Calculated properties

Calculations on Rh substituting for Ti (RhTi) in rutile TiO2 (P42/mnm) (charge 0, spin 1/2, about C2h symmetry, nucleus: Ti with 6 O at 1.92 to 1.99 Å, 3.58 Å from the atom with the most spin, mean of 4 alike) with DD-PBE0 on HSE06 geometries (remark: hardly checked against measurements for such a metal) yield a ⁴⁷Ti Fermi contact term a_iso of 0.67 MHz and an axial component of the ⁴⁷Ti hyperfine tensor, (A∥ − a_iso)/2 of -0.06 MHz.
With HSE06-D3(BJ)//r2SCAN+rVV10 with a ωB97M-V cluster correction, we obtain for the etch step (*O)SiF3 + H2O(g) → *OH + SiF3(OH)(g) (H2O breaking the last Si-O back bond; once the site has reacted with 2 HF) on α-quartz SiO2(10-10) with 7.6 vicinal silanols per nm² (1.31 nm² cell) (remark: r2SCAN+rVV10 missed its lab check on barriers) an activation energy from the adsorbed state of 1.35 eV, an E(TS) − E(separated reactants) of 0.67 eV and a reverse barrier height measured from the adsorbed product state of 1.30 eV.
Calculations on Sr/Nb-codoped HfO2 in the antipolar Pbca phase, 3.12 cation% Sr and 6.25 cation% Nb (cell and ions relaxed to zero stress, single Hf29Nb2SrO64 SQS cell) with HSE06 on r2SCAN+rVV10 geometries (remark: not checked against measurements) yield a theoretical VBM–CBM gap (counting any defect levels) of 4.58 eV.
Calculations on a Zr atom (bonded to 4 Cl, and to 3 F of the surface) of intact adsorbed ZrCl4 on F-terminated m-HfO2(-111) (18.3 F nm⁻²) (θ = 0.76 nm⁻²) with HSE06 ΔSCF on r2SCAN+rVV10 geometries (remark: its lab check passed, but had no case like this; the surface is metastable, as it has a lower form; partly dissociated, with a bond stretched by over 18%; its calibration, in a metal, may not carry over; less sure for a transition metal in a compound) yield a binding energy Eb of the zirconium 3d5/2 level with respect to the vacuum level of the surface without adsorbates (calibrated to one measured line) of 188.92 eV.
Calculations on the aqueous oxidation of the Si-H bond of Si(GeH3)3-H (a cluster model of SiGe) by ClO⁻ (3 further explicit waters, etchant at 1 mol/L, multistep oxidation) with ωB97M-V/SMD//B3LYP-D4 (remark: this method missed its lab check; only the oxidant's O transfer was searched, and its Cl transfer may be much faster) yield an effective activation Gibbs energy at 25 °C (maximum rise above the lowest preceding minimum, reactants included) of 100.2 kJ mol⁻¹, a base-10 logarithm of the per-bond Eyring rate in s⁻¹ at 25 °C and an etchant concentration of 1 mol L⁻¹ of -4.8 and a log10 of the dilute-limit bimolecular TST rate constant per bond in M⁻¹ s⁻¹ at 25 °C of -4.8.
With HSE06 on r2SCAN geometries, we obtain for a Ga atom (bonded to 5 O; 3.87 Å from the defect) at an O vacancy holding two H (charge 0; as two H on metals; the missing O was bonded to 1 In and 2 Ga; nearest metals Ga at 2.0 Å, In at 2.0 Å, Ga at 2.4 Å, Ga at 3.0 Å and Ga at 3.2 Å) in indium gallium oxide (amorphous, 1 In per 5 Ga) (remark: such values missed their lab check; a learned potential made the glass) a nuclear quadrupole coupling constant C_Q of ⁷¹Ga of 12.1 MHz.
Calculations on an adsorbed ruthenium cluster of 4 atoms on clean GaN(10-10) (best structure from the search, no reaction with the substrate) with HSE06+D3(BJ)//r2SCAN+rVV10 (remark: the same calculation in r2SCAN+rVV10 missed its lab check; the intact adatom is only metastable; a larger cell may hold a lower, longer shape; its magnetic state differs between methods) yield a cluster binding energy per atom vs. separated adatoms on the surface (positive = bound) of 1.08 eV.
Calculations on the band of the bend of OH bonded to two Zr (the highest in wavenumber of 4 such; 4 modes per cell) on hydroxylated m-ZrO2(001) (7.5 μ-OH per nm²) (simulation cell of 1.1 nm²) with HSE06-D3(BJ) (remark: such values missed their lab check in r2SCAN+rVV10) yield an intensity-weighted mean harmonic frequency of 1025 cm-1.
With DFT (r2SCAN), we obtain for Mn on the Si site at the (113) twin boundary in C54 TiSi2 (area per solute 0.72 nm², axis convention a < b < c) (remark: not checked against measurements) a min E_seg vs. substitutional solute in bulk TiSi2 (E_seg < 0: segregation favored) of -1.70 eV.
Calculations on the V_Nb–N complex in cubic NbC (Fm-3m) with DFT (r2SCAN) (remark: not checked against measurements) yield a log10 of the vacancy concentration per host atom required to trap 50% of the N at 100 °C of -50.0, a log10 of the vacancy concentration per host atom required to trap 50% of the N at 400 °C of -27.8 and a log10 of the vacancy concentration per host atom required to trap 50% of the N at 800 °C of -17.5.
With hybrid DFT (HSE06), we obtain for vanadium substituting for Zn in cubic Zn4SeS3 (P-43m) (chemically ordered alloy, elemental reservoirs (Δμi = 0 for all species)) (remark: a hybrid suits this metal reservoir poorly; not checked against measurements) an energy of defect formation with the Fermi level at the gap centre of -0.20 eV, a preferred defect charge q with the electron chemical potential at mid-gap of 1 e, a formation energy at the VBM for charge state +1 of -1.72 eV and a formation energy at the VBM for charge state 0 of -0.10 eV.
Calculations on SiH2I2* → SiHI2* + H* on Si-terminated IrSi(011) (b < a < c) with 19.1 Ir nm⁻² preadsorbed (A = 1.57 nm²) with rev-vdW-DF2 (remark: this method missed its lab check on clean surfaces' barriers; it may split as it lands; the saddle has no imaginary mode on a rigid slab; the surface itself rearranges) yield a forward activation barrier from the adsorbed reactant of 0.24 eV.
Calculations on interstitial O at the perfect basal screw dislocation in AlN (P63mc) (Burgers vector 1/3⟨11-20⟩, line along ⟨11-20⟩, core structure: shuffle set, in the middle of a six-membered ring, one defect per 12.4 Å of line) with DFT (r2SCAN) yield a shortest interatomic distance from O in the bulk crystal (charge state 0) of 1.47 Å, a q_Löwdin(O), bulk, defect charge 0 of -0.52 e and a relaxation volume in the bulk, charge state 0 of 9.2 Å3.
Calculations on the reaction Si-O + H2 → Si-H + H-O of one molecule with one Si-O bond in MgSiO3 with an amorphous structure (single reaction site chosen for low E_product, 1.62 Å bond, first shell of attacked Si: 4 O, of leaving O: 1 Si and 2 Mg, θ at O = 91° and 170° relative to the bond) with transition-state theory on r2SCAN+rVV10 (remark: not checked against measurements; a learned potential made the glass; other bonds change too; the search is unsure in glasses with a metal; includes the molecule's move from another atom, where it may react more easily; no tunnelling or back reaction) yield a base-10 logarithm of the unimolecular rate constant in s⁻¹ for reaction of the pre-reactive complex at 400 °C of -1.5 and a base-10 logarithm of the unimolecular rate constant in s⁻¹ for reaction of the pre-reactive complex at 900 °C of 4.6.
Calculations on Mo–N bond cleavage in MoO2(OH)-NHMoO2OH (a cluster model of an oxidized molybdenum nitride surface) by OH⁻ in aqueous solution (hydrolysis reaction, 3 additional explicit waters, etchant concentration 1 mol/L) with LC-ωPBE-D3(BJ)/SMD//B3LYP-D4 (remark: this method missed its lab check; includes the metal's uptake of water; the metal may hold too few waters; forms with a further bridge, which can be much lower, were left out) yield a Gibbs free energy of the reactant complex relative to the separated reactants at 25 °C of -79.1 kJ mol⁻¹, a relative Gibbs free energy of the Mo–N cleavage TS at 25 °C (separated reactants = 0) of -74.5 kJ mol⁻¹ and a ΔGPC relative to isolated reactants (T = 25 °C) of -148.5 kJ mol⁻¹.
With r2SCAN-D4//ωB97X-D3(BJ), we obtain for the reactant complex of the gas-phase abstraction Ir(Me-amd)(CO)2 + Cl → Ir(CH3NC(CH3)NCH2)(CO)2 + HCl (doublet; Me-amd: N,N'-dimethylacetamidinate) (remark: not checked against measurements) an enthalpy at 298 K with respect to the infinitely separated reactants of -192.4 kJ mol⁻¹.
Calculations on a Cl atom (in AlCl2; bonded to Al) of the adsorbed product of the step AlCl3 → AlCl2* + Cl* on adsorbate-free W(110) (θ = 0.88 nm⁻²) with PBEsol ΔSCF on r2SCAN+rVV10 geometries (remark: not checked against measurements; the product may have lower forms) yield a Cl 2p3/2 binding energy shift relative to Cl bonded to Al in gas-phase AlCl3 (work function of the adsorbate-free surface added) of -3.07 eV.
With DFT (r2SCAN), we obtain for Ir on Si's site in ZrSiO4 (I41/amd) (remark: this charge state isn't settled) a Bader charge of the Ir atom in charge state -1 of 1.33 e and a Bader charge of the Ir atom in charge state -3 of 0.62 e.
Calculations on the etch step (*N)SiF3 + HF(g) → *NH + SiF4(g) (HF breaking the last Si-N back bond, with a neighbouring group of the surface as the proton's relay; once the site has reacted with 2 HF) on (0001) surface of β-Si3N4 terminated by OH (6.0 nm⁻²) and NH (6.0 nm⁻²) (in-plane cell area of 1.50 nm²) with r2SCAN+rVV10 (remark: not checked against measurements; the surface is metastable, as it has a lower form) yield an energy change on adsorption of the intact reactant (negative if bound) of -0.67 eV, an overall reaction energy (isolated reactants to isolated products) of -0.53 eV, a reaction energy from separated reactants to separated products at the most favorable site found of -0.71 eV and an energy of reaction from infinitely separated reactants to surface-bound products prior to desorption of -0.94 eV.
Calculations on a Ga atom (with a share of the trapped electrons; neighbours O at 1.88, 1.88 and 1.94 Å; nearest metal In at 2.67 Å; 1.5 Å from the defect) at an O vacancy (charge 0; the missing O was bonded to 1 In and 2 Ga; nearest metals Ga at 1.5 Å, In at 1.6 Å, Ga at 2.6 Å, Ga at 3.3 Å and In at 3.4 Å) in indium gallium oxide (amorphous, 1 In per 1 Ga) with DFT (r2SCAN) (remark: a learned potential made the glass) yield a change in atomic-sphere s occupancy Δns (same atom, with the defect minus without) of 0.07.
With r2SCAN+rVV10, we obtain for polar orthorhombic (Pca21) HfO2 with Sn on 6.25% of the cation sites ((111) film at -2% biaxial strain, one quasi-random Hf30Sn2O64 cell, uniform polarization reversal with oxygen crossing the cation planes, through Pbcm) (remark: not checked against measurements) a polarization reversal barrier of 148.3 meV per formula unit, an energy difference between the reversed and initial states at fixed dopant positions of -3.4 meV per formula unit, a Ps along c (ΔP/2) of 67.3 μC/cm² and an out-of-plane spontaneous polarisation of 40.1 μC/cm².
With PBEsol ΔSCF on HSE06 geometries, we obtain for an O atom (bonded to 1 Al at 1.75 Å and 2 Zr at 2.09 to 2.13 Å; 2.3 Å from the defect's centre; 0.4 Å into the amorphous Al2O3 from the interface) at an O vacancy (charge 0; 2.0 Å into the amorphous Al2O3 from the interface) in a stack of all-amorphous ZrO2-on-Al2O3 stack (remark: atoms' shifts narrowly missed their lab check; one small model of the interface) a ΔEB(O 1s) relative to the same atom in the defect-free system of 0.16 eV, an initial-state O 1s binding energy shift relative to the same atom in the defect-free structure of 0.23 eV and a final-state contribution to the O 1s core-level shift relative to the same atom without the defect of -0.07 eV.
With RPBE//rev-vdW-DF2, we obtain for the elementary step SiH3CH3* ⟶ CH3* + SiH3* on NiSi2(111) (Si termination) precovered with 1.7 PF3/nm² (A = 1.15 nm²) an apparent activation energy relative to the gas-phase reactant of 2.02 eV.
With ωB97X-D3(BJ), we obtain for the entrance-channel complex of the gas-phase Ti(CH3O)Br3 + CH3OH → Ti(CH3O)2Br2 + HBr protolysis (total electron spin 0) a H-Br bond distance (bond that forms during the reaction) of 2.61 Å and a Mayer bond order of the new H–Br bond made by the reaction of 0.03.
With DFT (r2SCAN), we obtain for an In atom (with a share of the trapped electrons; neighbours O at 2.10, 2.15, 2.32 and 2.49 Å; nearest metal Zn at 2.54 Å; 1.97 Å from the defect) at an O vacancy with one H 2.2 Å away (charge -1; as H on metal; the missing O was bonded to 2 In and 1 Zn; the metals nearest to the vacant site are Zn at 1.7 Å, In at 2.0 Å, In at 2.4 Å, Zn at 2.9 Å and Ga at 3.5 Å) in non-crystalline In–Ga–Zn oxide with [In]:[Ga]:[Zn] = 2:1:2 (remark: such values missed their lab check, which had only other elements; a learned potential made the glass; metals trap two of the electrons, and in HSE06 such forms are almost never as stable as charge +1) a ¹¹⁵In NQCC (C_Q) of -451 MHz and an EFG asymmetry parameter η of 0.44.
Calculations on an O atom (bonded to 2 In and 2 Zn; to 1 In and 2 Zn without the defect; 3.68 Å from the defect) at interstitial H (charge +1; as a hydroxyl; nearest metals Zn at 2.5 Å, In at 2.6 Å, In at 2.6 Å, In at 2.7 Å and In at 3.1 Å) in amorphous In-Zn oxide (In:Zn = 1:1) with HSE06 on r2SCAN geometries (remark: such values missed their lab check; a learned potential made the glass; includes a lasting rearrangement of the glass) yield a ¹⁷O quadrupole coupling constant (C_Q) of -2.32 MHz.
With PBEsol on HSE06 geometries, we obtain for Bi on La's site in hexagonal La2O3 (P-3m1) (charge +1, spin 1/2, about C3v symmetry) (remark: this charge is never the stable one) a total spin-up minus spin-down population of the Bi atoms of 0.17 electrons, a total spin-up minus spin-down population of the La atoms of 0.02 electrons and a total spin-up minus spin-down population of the O atoms of 0.81 electrons.
Calculations on a Zn atom (bonded to 4 O; 3.81 Å from the defect) at an O vacancy holding one H (charge +1; as H on metal; the missing O was bonded to 1 Ga and 3 Zn; nearest metals Ga at 1.8 Å, Zn at 2.3 Å, Zn at 2.4 Å, Zn at 2.5 Å and Zn at 3.6 Å) in gallium zinc oxide (amorphous, 1 Ga per 2 Zn) with DFT (r2SCAN) (remark: not checked against measurements; a learned potential made the glass; without the cell's charged background, about 0.2 eV higher per unit of positive charge; with the core hole its sign may differ) yield a Zn 1s binding energy shift without final-state effects, relative to the Zn average in the defect-free film of -0.14 eV and a ΔEB(Zn 1s, initial state) with respect to the same site in the defect-free cell of -0.10 eV.
With RPBE//r2SCAN+rVV10, we obtain for the reaction ScI* + F* + SiI4(g) → ScI2* + SiFI3(g) at a top Sc atom (originally bonded to 5 F) on 5-coordinated surface site of ScF3 (100) (cell area 1.62 nm²) (remark: not checked against measurements; a state may be metastable; includes a rearrangement of the surface) a reaction energy for uptake of the ligand of 0.36 eV.
Calculations on bulk GaN (P63mc) in which hafnium occupies 6.25% of the gallium positions (impurity density 2.7×10²¹ cm⁻³) (periodic dopants in charge state q = 0, undoped lattice parameters from r2SCAN, w/o SOC) with HSE06 on r2SCAN geometries (remark: not checked against measurements; the mass is rough, as the band is strongly mixed) yield a band velocity at the Fermi surface normalized to the undoped band's (corrected for the dopant array's band folding) of 0.92.
With HSE06 ΔSCF on r2SCAN geometries, we obtain for an In atom (neighbours O at 2.07, 2.09, 2.09 and 2.12 Å; nearest metal In at 3.21 Å; 2.21 Å from the defect) at an O vacancy (charge +2; the missing O was bonded to 3 In; nearest metals In at 2.2 Å, In at 2.4 Å, In at 2.7 Å, Zn at 2.9 Å and In at 3.4 Å) in indium zinc oxide (amorphous, 5 In per 1 Zn) (remark: not checked against measurements; a learned potential made the glass; without the cell's charged background, about 0.2 eV higher per unit of positive charge) an In 3d binding energy relative to the average for indium in the defect-free film of 0.90 eV.
With DFT (r2SCAN), we obtain for Zn2SnO4 (P4122) with Ta replacing 6.25% of the Zn atoms, i.e. 1.5×10²¹ Ta atoms per cm³ (periodic supercell, dopant charge state q = 0, site next to 6 O, undoped r2SCAN cell parameters, site point group 1, SOC not included) (remark: not checked against measurements; its carriers are neither clearly free nor bound) a theoretical lowest minority-spin in-gap impurity band centre, E − E_VBM of 0.15 eV, a theoretical E_min(IB, minority spin) − E_VBM for the lowest in-gap impurity band of 0.10 eV, a theoretical EIB,top − E_VBM for the lowest minority-spin in-gap impurity band of 0.20 eV, an occupation of the lowest in-gap minority-spin impurity band of 100 %, a PDOS weight on Ta of the lowest minority-spin in-gap impurity state of 1 % and a neighbor-atom character around Ta of the lowest in-gap impurity band in the minority-spin channel of 7 %.